Computed values

Task: estimate the DFT (PBE) result for Ti2Cr6CN3 in C2.
Answer: energy of mixing from Ti8CN3 and Cr8CN3 in the C222 structure 3.173 meV/atom